Calculated properties

crystal; symmetry; method; result
La3Bi2Sb; Immm, no. 71; r2SCAN+rVV10; "electric field gradient Vzz at Bi -0.60 ×10²¹ V/m²; EFG asymmetry (Bi) 0.27; Bi quadrupolar coupling constant CQ (absolute value) 6.13 MHz; highest nuclear quadrupole resonance frequency of bismuth 1.02 MHz; electric field gradient Vzz at Sb 0.70 ×10²¹ V/m²; EFG asymmetry (Sb) 0.38"
ZrCu8In3; P3m1, no. 156; r2SCAN; "electric field gradient Vzz at Zr -4.43 ×10²¹ V/m²; EFG asymmetry (Zr) 0.00; Zr quadrupolar coupling constant CQ (absolute value) 18.9 MHz; highest nuclear quadrupole resonance frequency of zirconium 5.66 MHz"
Mo4FeB3; I4/mcm, no. 140; r2SCAN; "electric field gradient Vzz at Mo -5.14 ×10²¹ V/m²; EFG asymmetry (Mo) 0.01; Mo quadrupolar coupling constant CQ (absolute value) 2.73 MHz; highest nuclear quadrupole resonance frequency of molybdenum 0.820 MHz; electric field gradient Vzz at Fe 2.76 ×10²¹ V/m²; EFG asymmetry (Fe) 0.06"
Li5Ni3N3; P-62m, no. 189; r2SCAN; "electric field gradient Vzz at Ni -2.49 ×10²¹ V/m²; EFG asymmetry (Ni) 0.11; Ni quadrupolar coupling constant CQ (absolute value) 9.75 MHz; highest nuclear quadrupole resonance frequency of nickel 4.88 MHz; electric field gradient Vzz at N -4.10 ×10²¹ V/m²; EFG asymmetry (N) 0.34"
CsKMoSe4; P21/m; r2SCAN+rVV10; "electric field gradient Vzz at Cs 2.00 ×10²¹ V/m²; EFG asymmetry (Cs) 0.82; Cs quadrupolar coupling constant CQ (absolute value) 0.166 MHz; highest nuclear quadrupole resonance frequency of cesium 0.033 MHz; electric field gradient Vzz at K 1.19 ×10²¹ V/m²; EFG asymmetry (K) 0.67"
Cu2ZnSi; R3m; r2SCAN; "electric field gradient Vzz at Zn -2.34 ×10²¹ V/m²; EFG asymmetry (Zn) 0.00; Zn quadrupolar coupling constant CQ (absolute value) 6.91 MHz; highest nuclear quadrupole resonance frequency of zinc 2.07 MHz; electric field gradient Vzz at Si -3.57 ×10²¹ V/m²; EFG asymmetry (Si) 0.00"
C14H11BrClNO; P-1, no. 2; r2SCAN+rVV10; "electric field gradient Vzz at Cl 35.1 ×10²¹ V/m²; EFG asymmetry (Cl) 0.10; Cl quadrupolar coupling constant CQ (absolute value) 69.4 MHz; highest nuclear quadrupole resonance frequency of chlorine 34.8 MHz"
TaPd6Cu; P4/mmm, no. 123; r2SCAN; "electric field gradient Vzz at Ta -7.88 ×10²¹ V/m²; EFG asymmetry (Ta) 0.00; Ta quadrupolar coupling constant CQ (absolute value) 604 MHz; highest nuclear quadrupole resonance frequency of tantalum 129 MHz; electric field gradient Vzz at Cu 0.70 ×10²¹ V/m²; EFG asymmetry (Cu) 0.00"